Computed values

1. Mn3SnC (space group Pm-3m): PET-OMat-S (machine-learned potential) formation energy from the elements -0.08 eV atom⁻¹
2. CaLuAl₄Ge₄ (space group P2/m): PBE formation energy from the elements -0.38 eV atom⁻¹
3. VSi (space group Fm3̄m): SevenNet-0 (machine-learned potential) formation energy from the elements -0.03 eV atom⁻¹
4. TaNb3As2P2 (space group Pmm2): PBE (remark: doubtful: it includes the strain energy of another functional's geometry) formation energy from the elements -0.81 eV atom⁻¹
5. HfSn₃Te₈ (space group R3̄m): PBE formation energy from the elements -0.24 eV atom⁻¹
6. VZrCN (space group P3m1): PBEsol formation energy from the elements -0.69 eV atom⁻¹
7. Hf₂ZrSnO₈ (space group I4̄2m): r2SCAN formation energy from the elements -3.24 eV atom⁻¹
8. SnSSe (space group P6₃mc): optB88-vdW formation energy from the elements -0.13 eV atom⁻¹
9. TiRuNiIr (space group P4mm): PBE (remark: doubtful: it includes the strain energy of another functional's geometry) formation energy from the elements -0.18 eV atom⁻¹
10. K₄PI (space group R3̄m): PBEsol formation energy from the elements -0.68 eV atom⁻¹
11. tetragonal K₂SnCl₆: MACE-MPA-0 (machine-learned potential) formation energy from the elements -1.59 eV atom⁻¹; vs experiment: K2SnCl6 (Fm-3m): formation enthalpy = -1518 kJ/mol (single crystal, 298 K)
12. SrCu₄CTe (space group R3m): AM05 formation energy from the elements 0.20 eV atom⁻¹
13. WTe₂ (space group Pa3̄): rVV10 formation energy from the elements 0.47 eV atom⁻¹; vs experiment: WTe2 (Pmn21): formation enthalpy = -38 kJ/mol (single crystal, 298.15 K, fluorine combustion calorimetry)
14. ordered ZrSe₀.₅Te₁.₅ (space group P3m1): rVV10 formation energy from the elements -0.84 eV atom⁻¹
15. Pt₃NiS₄ (space group R3m): PBE (remark: doubtful: it includes the strain energy of another functional's geometry) formation energy from the elements -0.28 eV atom⁻¹
16. TeO₂ (space group P4₂/mnm): PBEsol formation energy from the elements -0.92 eV atom⁻¹; vs experiment: TeO2 (P41212): formation enthalpy = -77.69 kcal/mol, or -1.123 eV/atom (298 K)
17. ZrHfCN (space group R3m): SevenNet-l3i5 (machine-learned potential) formation energy from the elements -1.40 eV atom⁻¹
18. YScGaN₃ (space group I4mm): optB86b-vdW (remark: doubtful: it includes the strain energy of another functional's geometry) formation energy from the elements -1.31 eV atom⁻¹
19. WMo2N3 (space group C2/m), C2/m order with 33% unlike pairs: PET-OMAD-S (machine-learned potential) formation energy from the elements -0.55 eV atom⁻¹
20. BaAg₂ZrTe₄ (space group Cmm2): r2SCAN formation energy from the elements -0.88 eV atom⁻¹
21. SnMoS₄ (space group Imma): PBEsol formation energy from the elements -0.47 eV atom⁻¹
22. In₂AlSb₃ (space group P3m1): PBEsol formation energy from the elements -0.08 eV atom⁻¹
23. Nb₃V₃Fe₂ (space group R3m): PET-OMat-S (machine-learned potential) formation energy from the elements -0.01 eV atom⁻¹
24. CuFeSe2 (space group R-3m), started as R-3m: PET-OMat-S (machine-learned potential) formation energy from the elements -0.02 eV atom⁻¹